Calculations on dissociation of adsorbed CN into C* and N* on Ru(10-11) with rev-vdW-DF2 (remark: not checked against measurements) yield a reaction energy for separately adsorbed reactants and products of -0.94 eV.
Calculations on the reaction Ru(EtCp)2 → C14H17Ru* + H* (by C-H scission; Ru(EtCp)2 = bis(ethylcyclopentadienyl)ruthenium) at a full inhibitor layer of ethanol (bound by EtOH → C2H5O* + ½ H2; 5.9 per nm²) on bare Mo(110) surface (A = 1.54 nm² per cell) with rev-vdW-DF2//r2SCAN+rVV10 (remark: not checked against measurements) yield an energy change of reaction from isolated reactants to adsorbed products of -0.05 eV.
With RPBE//rev-vdW-DF2, we obtain for acac loss from adsorbed SiClOC(CH3)(CHC(CH3)(O)), giving acac* + SiCl*, on Co/Si-terminated CoSi2(110) (acac: acetylacetonate) (remark: not checked against measurements) a reaction energy for separately adsorbed reactants and products of -0.36 eV.
With rev-vdW-DF2, we obtain for the elementary step acac* + O* → CH3C(O)CHC(CH2)O* + OH* on the (0001) surface of cobalt (acac: acetylacetonate) (remark: not checked against measurements) a reaction energy for separately adsorbed reactants and products of 0.19 eV.
Calculations on the dissociation of Rh(CH3C(CH2)CH3)F5* into RhF5* and CH3C(CH2)CH3* on Al/Rh-terminated RhAl(110) with optB88-vdW//rev-vdW-DF2 (remark: this method puts whole depositions too far uphill) yield a reaction energy for separately adsorbed reactants and products of -0.87 eV.
With rev-vdW-DF2//r2SCAN+rVV10, we obtain for the reaction B2H6 → B2H5* + H* (opening one of the surface's Si-Si bonds) on Si(100)-2×1:H, with a single H on every dimer atom (A = 1.18 nm² per cell) (remark: not checked against measurements) an energy change of reaction from isolated reactants to adsorbed products of 0.58 eV.
With PBE0-D3(BJ) on r2SCAN+rVV10 geometries, we obtain for the reaction P=O + HF → P(F)-OH of one molecule with one P=O bond in phosphosilicate glass with one P to eight Si (modelled as Si32P4O74) (at one 1.46 Å bond picked as typical, with the attacked P bonded to 4 O, and the double bond's O to 1 P) (remark: the same calculation in r2SCAN+rVV10 missed its lab check on reaction energies; the glass is a bond-switching model) an E(product) − E(empty glass) − E(free molecule) of 0.04 eV.
With RPBE//rev-vdW-DF2, we obtain for Al(acac)(CH3)* → Al(CH3)* + acac* on the Al/Ni-terminated NiAl(110) surface (acac: acetylacetonate) (remark: this method puts whole depositions too far uphill) a reaction energy for separately adsorbed reactants and products of 0.74 eV.
Calculations on the etch step (*N)2(*NH)SiF + HCl(g) + NH3(g) → (*N)2SiClF···*NH2 + NH3(g) (HCl adding across the Si-N back bond (to *NH), with NH3 as the proton's relay) on β-Si3N4(0001) with 6.0 NH2 and 6.0 NH per nm² (1.50 nm² cell) with r2SCAN+rVV10 (remark: not checked against measurements) yield a ΔE_rxn with reactants and products at infinite separation of 0.75 eV, a ΔE (separated reactants → adsorbed products) of 0.31 eV and an energy required to desorb the volatile reaction product of 0.44 eV.
Calculations on H atom transfer from adsorbed CH3CHCH3 to the Si-terminated NiSi2(111) surface, leaving CH3CCH3* with RPBE//rev-vdW-DF2 (remark: not checked against measurements) yield a reaction energy for separately adsorbed reactants and products of 1.24 eV.
With rev-vdW-DF2, we obtain for the elementary step Co(C2H5)Cl* + H* → CoCl* + C2H6* on Al/Co-terminated CoAl(110) (remark: this method puts whole depositions too far uphill; the program warned about an electronic state) a reaction energy for separately adsorbed reactants and products of -0.03 eV.
Calculations on Mo(NH)(PF3)3(ad) → MoN(PF3)3(ad) + H(ad) on β-Mo2N(001) (Mo/N-terminated) with RPBE//rev-vdW-DF2 (remark: this method puts whole depositions too far uphill; the program warned about an electronic state) yield a reaction energy for separately adsorbed reactants and products of 0.44 eV.
Calculations on the reaction SiOH* → OH* + Si* on Si-terminated tetragonal WSi2(112) with r2SCAN+rVV10//rev-vdW-DF2 (remark: not checked against measurements) yield a reaction energy for separately adsorbed reactants and products of -0.52 eV.
With optB88-vdW//rev-vdW-DF2, we obtain for the splitting of adsorbed H2 into 2 adsorbed hydrogen atoms on the rhodium (111) surface carrying 1.3 cyclopentadienyl groups per square nanometer (in-plane cell area 1.57 nm²) (remark: not checked against measurements; it may split as it lands) a reaction energy for separately adsorbed reactants and products of -0.60 eV.
Calculations on the reaction O-H* + HfCp2Cl2 → O-Hf(C5H5)Cl2* + CpH (HfCp2Cl2 = dichlorobis(cyclopentadienyl)hafnium) at a full inhibitor layer of bis(dimethylamino)dimethylsilane (bound by SiMe2(NMe2)2 + H* → SiC4H12N* + C2H7N; 1.7 per nm²) on a-HfO2 with a surface OH coverage of 6.7 per nm² (A = 1.19 nm² per cell) with r2SCAN+rVV10 (remark: not checked against measurements; includes a rearrangement of the surface; one patch of a glass that a learned potential made) yield an energy change of reaction from isolated reactants to adsorbed products of -0.51 eV and a reaction energy between isolated reactants and isolated products of 0.00 eV.
Calculations on the reaction [C2H5O]* + Hf(NMe2)4 → NMe2* + [C2H5O]Hf(NMe2)3 (Hf(NMe2)4 = tetrakis(dimethylamido)hafnium) at a full inhibitor layer of ethanol (bound by EtOH + OH* → C2H5O* + H2O; 5.6 per nm²), less one molecule per cell, on OH-covered Cu2O(100) (5.6 bridging OH per nm²), a model for native Cu oxide (A = 1.43 nm² per cell) with HSE06-D3(BJ)//r2SCAN+rVV10 (remark: not checked against measurements; other bonds change too) yield a reaction energy between isolated reactants and isolated products of 0.91 eV.
Calculations on F atom transfer from adsorbed Al(CH3)2ClF to the Al-terminated Al3Ta(110) surface, leaving Al(CH3)2Cl* with optB88-vdW//rev-vdW-DF2 (remark: this method puts whole depositions too far uphill) yield a reaction energy for separately adsorbed reactants and products of 0.38 eV.
Calculations on the reaction H* + H* → H2(g) (recombinative desorption) at the two atoms of one dimer (Si-H and Si-H) on hydrogen-covered silicon (001)-2×1 surface with a single subsurface antimony atom immediately under the reacting site (A = 2.36 nm² per surface cell) with RPBE//r2SCAN+rVV10 (remark: not checked against measurements) yield an energy change of reaction, final state = separated products of 0.94 eV, a reaction energy with products still adsorbed of 0.98 eV and an E_des (product) of -0.04 eV.
With RPBE//rev-vdW-DF2, we obtain for the reaction CHC* → CH* + C* on Al/Sc-terminated Al3Sc(111) precovered with 13.8 Al per nm² (in-plane cell area 1.16 nm²) (remark: not checked against measurements) a reaction energy for separately adsorbed reactants and products of -0.76 eV.
With ωB97M-V//r2SCAN+rVV10, we obtain for the ligand transfer F* + HCOOH → HCOO* + HF, which hands HCOO to a top Ga atom (originally bonded to 3 F and 2 O) on fluorinated β-phase Ga2O3(010) with 11.6 F per square nanometre (surface area of 1.37 nm² per cell) (remark: not checked against measurements; the product has a lower form; the surface is metastable, as it has a lower form) a ΔE (separated reactants → separated products) of -0.65 eV and a reaction energy of the product desorption step of 0.87 eV.
With optB88-vdW//rev-vdW-DF2, we obtain for the reaction MoCp2* → Mo(Cp)* + (Cp)* on Si-terminated Mo3Si(110) (remark: this method puts whole depositions too far uphill) a reaction energy for separately adsorbed reactants and products of -1.16 eV.
With rev-vdW-DF2//r2SCAN+rVV10, we obtain for the reaction N-H* + Hf(NO3)4 → N-Hf(NO3)3* + HNO3 on AlN(0001) fully covered by NH2 and NH3 in a 3:1 ratio, one per top Al site (A = 1.00 nm² per cell) (remark: not checked against measurements; the polar slab has an unscreened field) a reaction energy between isolated reactants and isolated products of -0.12 eV.
With r2SCAN+rVV10//rev-vdW-DF2, we obtain for the reaction Ti(CH3NCH2)(N(CH3)2)Cl2* → Ti(N(CH3)2)Cl2* + CH3NCH2* on Al-terminated γ-TiAl(110) (remark: this method puts whole depositions too far uphill; the slab's lower magnetic state isn't used) a reaction energy for separately adsorbed reactants and products of 0.15 eV.
With r2SCAN+rVV10//rev-vdW-DF2, we obtain for the dissociation of adsorbed SiH3F into adsorbed SiH3 and F on W(110) (remark: not checked against measurements) a reaction energy for separately adsorbed reactants and products of 0.36 eV.